Computed values

Within PBEsol, Ti diffusion within the Σ5 symmetric tilt grain boundary with (210) boundary plane and [001] tilt axis in fcc Al (remark: the same calculation in r2SCAN missed its lab check) is found to have a segregation energy from its most stable site in bulk Al (negative if bound) of -0.12 eV.